DFT results

Co2Ag3Cu (11-20) (P3m1), thickness t = 5.4 Å by HSE12s → work function 4.04 eV
ZrAu2Ga (110) (Fm-3m), thickness t = 9.3 Å by PBEsol → density of states within about 0.2 eV of the Fermi level 0.676 states/eV per atom
Fe2PdMn5Co (Cm) by PBEsol (remark: doubtful) → formation energy 0.03 eV/atom
PbCu2O3 (Cmmm) by LDA → volume 13.1 Å³/atom